Computed values

r²SCAN run on ScV3B8 (P6/mmm), neutral Sc vacancy, 48-atom cell, from the pure elements finished: formation energy = 4.36 eV
HSE06 run on orthorhombic AgCa6Ga5(010) surface (Cmmm, #65), film thickness 15.3 Å finished: calculated band gap = 0.00 eV
PBEsol run on MgSnZr, thin film exposing the (001) face, approximately 8 Å thick, indexed in the ordered unit cell, with Si on the outermost Sn sites finished: mean distance to the nearest neighbour = 2.901 Å, height between the outermost atoms = 4.972 Å, distance from a replaced site to the nearest atom of the rest of the film = 2.903 Å
PBEsol run on Sr2Pd (I4/mcm), (101) surface, 10.1 Å film finished: work function = 2.62 eV
PBEsol run on tetragonal Ag2Ba2Mg (P4/mbm, #127), Li_Mg, substituted fraction x = 1/6 finished: density of states within about 0.4 eV of the Fermi level = 0.704 states/eV per atom
HISS run on SrHN (Cmcm), (001) surface, 16.3 Å film finished: calculated band gap = 2.60 eV
r²SCAN run on Cu2Al3 (P-3m1), Na substituting for Al (11-fold site), 1 in 27 finished: density of states within about 0.4 eV of the Fermi level = 0.233 states/eV per atom
r²SCAN run on rhombohedral Mo2Ru5(11-20) surface (R-3m, #166), film thickness 6.7 Å finished: density of states within about 0.2 eV of the Fermi level = 1.128 states/eV per atom
HSE06 run on Ti3Si (Pm-3n), neutral Si vacancy, 32-atom cell, Si-rich (remark: doubtful: it includes the strain energy of another functional's geometry) finished: formation energy = 4.42 eV
r2SCAN+SOC run on trigonal AgS6Ti3 (P-31c, #163), Ag_Ti^0 (site 1 of 2), supercell of 40 atoms finished: density of states within about 0.4 eV of the Fermi level = 0.455 states/eV per atom
N12 run on tetragonal MoSi2Ta2 (P4/mbm, #127) (remark: doubtful: it includes the strain energy of another functional's geometry) finished: formation energy = -0.66 eV per atom
r²SCAN run on cubic MgNi4Sc (F-43m, #216), V_Sc^0, 24-atom cell, chemical potentials of the pure elements finished: formation energy = 3.61 eV
PET-OMat-S (machine-learned potential) run on rhombohedral CrNb2Ru3 (R-3m, #166) finished: shear modulus (Hill average) = 61.57 GPa, Young's modulus (Hill average) = 169.7 GPa, elastic constant C11 = 341.4 GPa, elastic constant C12 = 181.7 GPa, elastic constant C13 = 176.6 GPa, elastic constant C33 = 331.1 GPa
N12-SX run on orthorhombic Al2As4In3P(100) surface (Imm2, #44), film thickness 4.1 Å finished: calculated band gap = 2.37 eV
PBEsol run on thortveitite-type As2Mn2O7(110) surface, film thickness 10.4 Å (remark: not the ground state) finished: electron affinity = 4.64 eV
HSE06 run on trigonal Cd2S5Se3Zn6 (P3m1, #156), Zn_i^0, 48-atom cell, chemical potentials of the pure elements (remark: doubtful: it includes the strain energy of another functional's geometry) finished: formation energy = 3.36 eV
PET-OMAD-S (machine-learned potential) run on cubic AsCu3S4 (P-43m, #215), Mo_Cu, substituted fraction x = 1/12 finished: substitution energy = 0.00 eV
SG4 run on MoCu3Te4 (P-43m), P substituting for Te, 1 in 16 finished: substitution energy = -0.34 eV
BEEF-vdW run on rhombohedral AlMo3Nb3Pt (R3, #146) finished: density of states within about 0.4 eV of the Fermi level = 1.075 states/eV per atom
HSE06 run on Zr2O (P-31m), neutral O vacancy (site 2 of 2), 27-atom cell, Zr-rich (remark: doubtful: it includes the strain energy of another functional's geometry) finished: formation energy = -0.20 eV
PET-OMat-S (machine-learned potential) run on LiCuIn4P2S4 (Pmn21) finished: formation energy = -0.55 eV per atom
r²SCAN run on double perovskite AlCa2O6Ta(010) surface, film thickness 10.8 Å finished: electron affinity = 2.23 eV
MACE-MPA-0 (machine-learned potential) run on monoclinic N6Sc5Zr (C2/m, #12) finished: formation energy = -1.97 eV per atom
r²SCAN run on tetragonal CoFeSb2Ti2 (I-42d, #122), Fe_Co^0, 24-atom cell, chemical potentials of the pure elements (remark: doubtful) finished: formation energy = 0.92 eV
PBEsol run on rhombohedral ordered CdS0.8Se0.2 (R-3m, #166) finished: density of states within about 0.2 eV of the Fermi level = 0.106 states/eV per atom, shear modulus (Hill average) = 36.17 GPa, Young's modulus (Hill average) = 94.51 GPa, elastic constant C11 = 127.1 GPa, elastic constant C12 = 57.29 GPa, elastic constant C13 = 59.63 GPa
BEEF-vdW run on rhombohedral AuNi2Sn4(11-20) surface (R-3m, #166), film thickness 6.3 Å (remark: doubtful: it includes the strain energy of another functional's geometry) finished: surface energy = 0.74 J/m²
r²SCAN run on TaW3MoN5 (P3m1), neutral Mo-on-W antisite (site 1 of 3), 40-atom cell, from the pure elements finished: formation energy = -0.52 eV
HSEsol run on FeTaZr2, thin film exposing the (110) face, approximately 9 Å thick, with Mn on the outermost Fe sites finished: work function = 4.16 eV
r²SCAN run on orthorhombic Co3Mn2Ta(010) surface (Cmmm, #65), film thickness 18.5 Å finished: work function = 4.75 eV
rev-vdW-DF2 run on tetragonal BaNi2SbSn (P4/nmm, #129), Mg_Sn, 25% Mg doping finished: density of states within about 0.4 eV of the Fermi level = 0.791 states/eV per atom
SevenNet-0 (machine-learned potential) run on VCrFeSi (F-43m), (110) surface, 4.0 Å film finished: surface energy = 2.40 J/m²
PBEsol run on tetragonal MgMnSi(100) surface (P4/nmm, #129), film thickness 9.5 Å finished: work function = 4.33 eV